N vacancy close to the Si3N4/GaN interface for the two polar orientations of GaN, 3.9 Å deep in GaN from interface 1, the Ga-polar (0001) face of GaN in contact with Si3N4, 4-fold Ga coordinated by HISS (remark: one site in one model; the same calculation in HSE06 missed its lab check) => effective correlation energy U (charge +2) -0.08 eV, effective correlation energy U (charge +1) 2.50 eV, effective correlation energy U (charge 0) 0.30 eV
AlN(10-10), with one NH2 on each top Al and one H on each top N, band of the N-H stretch of weakly hydrogen-bonded NH bonded to three Al (one mode per cell) at the reacting site before the step N-H* + MoO2Cl2 → N-MoO2Cl* + HCl, 0.9 nm² cell by PBEsol => mean length of the stretching bonds 1.044 Å
hexagonal titanium (P63/mmc, #194), tensile axis ∥ [10-10], all other σij = 0 by RPBE (remark: not checked against measurements; in r2SCAN the structure is unstable, or nearly so, even before it's strained; sensitive to the electronic smearing; earlier instabilities weren't tested) => engineering tensile strain at the peak stress 20 %
surface of dried amorphous SiO2, with exposed Si atoms under strain and 1.4 free OH per square nanometre, Ta atom (bonded to 5 Cl, and to O of the surface) of intact adsorbed TaCl5, surface coverage 0.69 nm⁻² by PBEsol ΔSCF on r2SCAN+rVV10 geometries (remark: its lab check passed, but had no case like this; one small patch, and a learned potential made the glass; the surface is metastable, as it has a lower form; its calibration, in a metal, may not carry over; at best metastable, as a reacted form is lower; a bond of the surface opens; less sure for a transition metal in a compound) => core-level Ta 4f7/2 binding energy (from the vacuum level of the adsorbate-free surface, calibrated to one measured line) 30.90 eV
elementary step Si2H6_ad → 2 SiH3_ad on Si-terminated TaSi2(10-12) by r2SCAN+rVV10//rev-vdW-DF2 (remark: the same calculation in rev-vdW-DF2 missed its lab check; an adsorbate has partly split; it probably has a faster way to split; no saddle, as the path falls straight to the products) => energy of the proposed path's top above the adsorbed reactant 0.22 eV
amorphous Al2O3, reaction Al-O + H2S → Al-SH + H-O of one molecule with one Al-O bond, at one 1.88 Å bond picked for a low transition state and for a low product, with the attacked Al bonded to 5 O, and the leaving O to 3 Al at angles of 94° and 131° to the bond by r2SCAN+rVV10 (remark: a learned potential made the glass; other bonds change too; the attacked bond doesn't fully break; a higher saddle may lie on the way) => zero-point correction to the transition-state energy (relative to the free gas and the empty glass) 0.03 eV
a-In–Ga–Zn–O with cation ratio In:Ga:Zn = 2:2:1, O atom (bonded to 1 In, 1 Ga and 2 Zn; 3.39 Å from the defect) at interstitial H (charge +1; as a hydroxyl; nearest metals Ga at 2.3 Å, Ga at 2.4 Å, Ga at 2.6 Å, Zn at 2.7 Å and In at 2.7 Å) by r²SCAN (remark: such values missed their lab check; a learned potential made the glass) => quadrupole coupling C_Q of ¹⁷O -2.95 MHz, field-gradient asymmetry η 0.31
free-standing rs-ZnO(110) (bulk space group Fm-3m, thickness of 16 cation layers), uncovered surfaces by r2SCAN+rVV10 (remark: not checked against measurements) => spacing between cation layers 7 and 8 (counted from the surface, mean of both faces) 1.502 Å, spacing between cation layers 8 and 9 (counted from the surface, mean of both faces) 1.509 Å
Mo/Ag(2 ML)/W(110) (single adatom, pseudomorphic film) by RPBE (remark: not checked against measurements; the added element's arrangement is assumed) => hopping diffusion barrier in the easiest direction 0.226 eV, barrier for exchange with a surface atom 0.446 eV
gallium nitride, Mn replacing Ga, net magnetization 3 μB (q = +1), 4 μB (q = 0) by r²SCAN (remark: such values missed their lab check) => relaxation energy (charge +1, from the geometry of charge 0) 0.54 eV, Huang Rhys factor (charge +1, from the geometry of charge 0) 10, effective phonon energy (charge +1, along the +1/0 configuration coordinate) 47 meV, relaxation energy (charge 0, from the geometry of charge +1) 0.63 eV, Huang Rhys factor (charge 0, from the geometry of charge +1) 12, effective phonon energy (charge 0, along the +1/0 configuration coordinate) 48 meV
Cu(111) (clean surface), reaction AlHMe2 → AlHMe* + Me* (AlHMe2 = hydridodimethylaluminium), in-plane cell area 0.88 nm² by r2SCAN+rVV10 (remark: this method missed its lab check on barriers) => activation barrier (from the adsorbed state) 0.42 eV, transition-state energy (relative to the separated reactants) -1.32 eV
the aqueous cleavage of the Si-O bond of Si(OH)-O at a corner of the cube Si8O12, whose other corners bear H (a cluster model of SiO2) by OH⁻, 3 further explicit waters, etchant at 1 mol/L, associative path by LC-ωPBE-D3(BJ)/SMD//B3LYP-D4 (remark: this method missed its lab check; the change with temperature is unreliable) => log10 of the Eyring rate per bond in s⁻¹ (80 °C, 1 mol/L of etchant) 2.0
Ne–Ru pair (neutral atoms, isolated), energetically lowest electronic state obtained by scalar-relativistic r2SCAN => energy of the next electron configuration found above the lowest (1.3 Å apart) 0.41 eV, energy of the next electron configuration found above the lowest (1.4 Å apart) 0.04 eV, energy of the next electron configuration found above the lowest (1.5 Å apart) 0.09 eV, energy of the next electron configuration found above the lowest (1.6 Å apart) 0.07 eV, energy of the next electron configuration found above the lowest (1.8 Å apart) 0.10 eV, energy of the next electron configuration found above the lowest (2 Å apart) 0.12 eV
cubic ruthenium aluminide (Pm-3m, #221), free-standing 1.04 nm thick (100) film, 7-atomic-layer slab, Al termination on both surfaces, ordered F overlayer adsorbed on the upper one at a coverage of 5.6 atoms/nm², 300 K, current ∥ [010], atomic-sphere projection by r²SCAN => share of the ballistic conductance (layer 6 from the top, Ru) 18.8 %, share of the ballistic conductance (layer 7 from the top, Al) 1.2 %
wurtzite InN (P63mc), Mg on In's site, charge -1, no free-carrier scattering, 1e20 defects/cm³, averaged over directions by r2SCAN + T-matrix and Boltzmann transport (remark: this method missed its lab check on dopants that give free carriers; the defect's scattering is probably a little low) => lattice thermal conductivity at 200 K 100 W/(m K), lattice thermal conductivity at 400 K 51.1 W/(m K), lattice thermal conductivity at 600 K 34.5 W/(m K)
surface reaction CH3CCH_ads → CH2CCH_ads + H_ads on IrAl(110), Al/Ir termination by rev-vdW-DF2 (remark: this method missed its lab check) => activation barrier from the adsorbed reactant 1.10 eV, energy of the transition state relative to the gas-phase reactant -1.59 eV
bare Ir(111) slab, Cl atom (bonded to Ga) of intact adsorbed GaCl3, surface coverage 0.98 nm⁻² by r2SCAN+rVV10 (remark: at best metastable, as a reacted form is lower) => bond length Cl-Ga 2.13 Å, height above the adsorbate-free surface's top heavy atom 4.2 Å
Hf(NEt2)4 adsorbed on bare Ru(0001), 0.63 intact molecules per nm² by r2SCAN+rVV10 => net Bader charge on the adsorbate 0.03 e, work function change on adsorption -1.84 eV
reaction SiCl* + H* → HCl* + Si* on Si-terminated TiSi(210) (axes b < c < a) by rev-vdW-DF2 (remark: this method missed its lab check; only an estimate, as no saddle converged) => activation barrier from the separately adsorbed reactants 1.43 eV
bare Ru(0001) versus methylated amorphous SiO2 (a model of SiOCH), with 2.8 Si-CH3 and 1.4 OH per nm², initial uptake of bis(ethylcyclopentadienyl)ruthenium after the inhibitor thiophene (100 Pa; a full layer wherever it stays), precursor pressure at the surface 10 Pa by transition-state theory on r2SCAN+rVV10 (no better than guessing on published processes) (remark: this method missed its lab check on sticking probabilities; first steps on ideal surfaces, not a film's selectivity; one patch of a glass that a learned potential made; the slab may have a lower form; this approach missed its lab check on selectivity; uptake on Ru(0001) is rough; uptake on SiOCH may be too high) => log10 of the uptake rate on Ru(0001) over that on SiOCH (250 °C) 15.6, log10 of the uptake rate on Ru(0001) over that on SiOCH (350 °C) 12.2
gaseous SnFCl3, name: trichlorofluorotin by ωB97M-V without VV10//ωB97X-D3(BJ) (remark: not checked against measurements) => mean static electronic polarizability 11.5 Å³
amorphous InGaZnO4 of low density (5.53 g/cm³), O atom (bonded to 1 In and 2 Ga; 2.97 Å from the defect) at an O vacancy holding two H (charge +2; as one H on metal and a hydroxyl; the missing O was bonded to 1 In and 2 Ga; nearest metals Ga at 1.7 Å, In at 2.2 Å, Ga at 2.5 Å, Zn at 3.0 Å and Ga at 3.5 Å) by r²SCAN (remark: not checked against measurements; a learned potential made the glass; without the cell's charged background, about 0.2 eV higher per unit of positive charge; with the core hole its sign may differ) => initial-state O 1s binding-energy shift (relative to its element's mean in the defect-free film) 0.12 eV, initial-state O 1s binding-energy shift (relative to the same atom without the defect) 0.05 eV
a-Ga-Zn-O (cation ratio Ga:Zn = 5:1), Ga atom (bonded to 4 O; 2.97 Å from the defect) at an O vacancy (charge +2; the missing O was bonded to 2 Ga and 1 Zn; nearest metals Ga at 2.0 Å, Zn at 2.4 Å, Ga at 2.9 Å, Ga at 3.0 Å and Ga at 3.1 Å) by r²SCAN (remark: not checked against measurements; a learned potential made the glass; includes a lasting rearrangement of the glass; without the cell's charged background, about 0.2 eV higher per unit of positive charge; with the core hole its sign may differ) => initial-state Ga 1s binding-energy shift (relative to its element's mean in the defect-free film) 0.42 eV, initial-state Ga 1s binding-energy shift (relative to the same atom without the defect) 0.12 eV
Ta_W in free-standing monolayer 2H-WS2 by dielectric-dependent range-separated hybrid r2SCAN (remark: such values missed their lab check) => transition level above valence band (0/-1) 0.95 eV, transition level below conduction band (0/-1) 1.98 eV, transition level relative to the vacuum level (0/-1) -5.48 eV
amorphous HfO2 with 6.7 OH/nm², reaction Hf(NEtMe)4 → HfC12H32N4(H)* (in which the surface's O-H bond parts, with what it took from the surface in brackets; Hf(NEtMe)4 = tetrakis(ethylmethylamido)hafnium) at a full inhibitor layer of aniline (bound by aniline + OH* → C6H6N* + H2O; 4.2 per nm²), lateral cell area 1.19 nm², under 10 Pa of gas by transition-state theory on HSE06-D3(BJ)//r2SCAN+rVV10 (remark: not checked against measurements; a surface atom is drawn up, over an unknown barrier; an unconfirmed saddle; crowded by its periodic images; one patch of a glass that a learned potential made; with estimated vibrations) => log10 of the rate constant of the reaction from the adsorbed state in s⁻¹ (250 °C) -11.3
surface reaction SiHCl2* → SiCl2* + H* on the Si-terminated MnP-type RhSi(011) surface (axes b < a < c) by RPBE//rev-vdW-DF2 => activation barrier from the adsorbed reactant 0.33 eV
cubic nickel monoaluminide (Pm-3m, #221), one-dimensional strain normal to (111), laterally clamped by r²SCAN => strain energy (at 1.2% tensile strain) 1.8 meV/atom, strain energy (at 3% tensile strain) 10.6 meV/atom, strain energy (at 6% tensile strain) 39.0 meV/atom, strain energy (at 9% tensile strain) 80.5 meV/atom, strain energy (at 12% tensile strain) 131.4 meV/atom
wurtzite AlN with Be on 8.33% of the cation sites and Ge on 8.33% of the cation sites, stress-free, one quasi-random Al40Be4Ge4N48 cell, single domain by LDA (remark: not checked against measurements) => elastic constant C11 392 GPa, elastic constant C12 139 GPa, elastic constant C13 110 GPa, elastic constant C33 365 GPa, elastic constant C44 114 GPa
reaction RhCp(CO)2(g) + 5 O2(g) → Rh(s) + 5 CO2(g) + 2 CO(g) + 5/2 H2(g) by ωB97M(2) with measured sublimation enthalpies (remark: the same calculation in ωB97M-V missed its lab check) => reaction enthalpy at 298 K -20.41 eV
a-Ga-Zn-O (cation ratio Ga:Zn = 1:1), Ga atom (neighbours O at 1.83, 1.83 and 1.84 Å; H at 1.63 Å; nearest metal Ga at 2.79 Å; 1.63 Å from the defect) at an O vacancy holding one H (charge +1; as H on metal; the missing O was bonded to 2 Ga and 2 Zn; nearest metals Ga at 1.8 Å, Zn at 2.0 Å, Ga at 2.5 Å, Zn at 2.7 Å and Zn at 2.9 Å) by r²SCAN (remark: such values missed their lab check; a learned potential made the glass) => quadrupole coupling C_Q of ⁷¹Ga -16.3 MHz, field-gradient asymmetry η 0.43
gas-phase ion-pair formation e⁻ + Sn(NHMe)(NEtMe) → Sn(NEtMe)⁻ + NHMe⁺ (rearranged) + e⁻ by r2SCAN-D4//ωB97X-D3(BJ) (remark: not checked against measurements) => thermochemical threshold energy at 0 K 8.12 eV
gas-phase reaction SnMe3(iBu) → SnHMe3 + Me2C=CH2 by r2SCAN-D4//PBE0-D3(BJ) (remark: not checked against measurements) => activation enthalpy at 298 K (one step) 270.3 kJ/mol